DFT results

[r²SCAN] CaPtBi (Pnma, no. 62): formation energy = -0.87 eV/atom
[r²SCAN] CrRuIr₄ (C2/m, no. 12): formation energy = -0.10 eV/atom
[r2SCAN+U] YCrGeO₅ (Pbam, no. 55): formation energy = -2.78 eV/atom
[r²SCAN] Ca₄Pt (I4₁/amd, no. 141): formation energy = -0.51 eV/atom
[r²SCAN] CoCrN₂ (R3m, no. 160): formation energy = -0.31 eV/atom
[r²SCAN] CsCdScO₃ (Cmcm, no. 63): formation energy = -2.35 eV/atom
[r2SCAN+rVV10] C₁₂H₁₁ClN₄O₄ (P1̄, no. 2): formation energy = -0.23 eV/atom
[r2SCAN+rVV10] ordered Cs₃AuBr₁.₅Cl₀.₅ (C2/m, no. 12): formation energy = -1.46 eV/atom
[r2SCAN+rVV10] LiNpBr₄ (Imma, no. 74): formation energy = -1.81 eV/atom
[r²SCAN] LaYSc₂ (Fm3̄m, no. 225): formation energy = 0.08 eV/atom
[r2SCAN+rVV10] Na3AgBr4 (Pm-3m): formation energy = -1.45 eV/atom
[r2SCAN+rVV10] Fr₆Zn₂O₅ (Cm, no. 8): formation energy = -1.35 eV/atom